Calculated properties

SevenNet-l3i5 (machine-learned potential) gives AgAuAl₂O₄ (P6̄m2, no. 187) a lowest optical phonon frequency at Γ (imaginary shown as negative) of 52.74 cm-1.
PBEsol predicts that Ti₂VMoC₄ (R3m, no. 160) has a lowest optical phonon frequency at Γ (imaginary shown as negative) of 120.2 cm-1.
SevenNet-l3i5 (machine-learned potential) predicts that Cs2OsCl5Br (I4mm) has a lowest optical phonon frequency at Γ (imaginary shown as negative) of 34.97 cm-1.
PBEsol gives MgCdHgS₃ (Imm2, no. 44) a lowest optical phonon frequency at Γ (imaginary shown as negative) of 34.74 cm-1.